DFT results

Li2CuVS4 (P222, no. 16) by r²SCAN => phononic thermal conductivity κ_ph parallel to the crystallographic a axis at 300 K from the BTE at the r2SCAN level 2.11 W m⁻¹ K⁻¹, b-axis lattice thermal conductivity at 300 K from the Boltzmann transport equation with r2SCAN 1.99 W m⁻¹ K⁻¹, lattice thermal conductivity κ_L in the c direction at 300 K from the phonon BTE with the r2SCAN functional 9.48 W m⁻¹ K⁻¹, phonon mean free path at 50% cumulative lattice thermal conductivity at 300 K (BTE, r2SCAN) 35.5 nm, isotope-pure κ_ph at T = 300 K, averaged over directions (BTE, r2SCAN) 4.56 W m⁻¹ K⁻¹, four-phonon contribution to the total scattering rate of heat-carrying phonons at 300 K (BTE, r2SCAN) 25.5 %
Mg2BeSi3P6 (I-42d, no. 122), (110)-oriented surface by r²SCAN => surface energy per unit area 0.89 J m⁻²
ordered Zn6Ga0.5Al1.5Sb4Te5 (P2_12_12, no. 18), (001)-oriented surface by r2SCAN+rVV10 => ionization potential (IP) 3.97 eV
GaSi2P (R3m, no. 160), temperature: 300 by Boltzmann equation in the hybrid HSE06 => directionally averaged HSE06 κ_L at 300 K 66.2 W m⁻¹ K⁻¹, smallest eigenvalue of κ_lat (HSE06, phonon BTE, T = 300 K) 58.21 W m⁻¹ K⁻¹, lattice thermal conductivity anisotropy ratio κ_max/κ_min at 300 K (BTE, HSE06) 1.20, HSE06-BTE average phonon linewidth normalized by frequency at 300 K 0.47 %, fractional contribution of the wave-like channel to κ_ph at T = 300 K (BTE, HSE06 force constants) 0.20 %
HfTi2Nb6Mo (R-3m, no. 166), (01-12)-oriented surface by r²SCAN => surface energy per unit area 2.13 J m⁻²
ScSbTe3 (Pnma, no. 62) by r2SCAN+rVV10 => lattice thermal conductivity along the most conductive direction at 300 K (BTE, r2SCAN) 2.17 W m⁻¹ K⁻¹
monoclinic bismuth sesquioxide, (010)-oriented surface by r2SCAN+rVV10 => surface energy per unit area 0.48 J m⁻²
Li12Mg3Si4 (I-43d, no. 220) by r²SCAN => formation energy per atom -0.24 eV per atom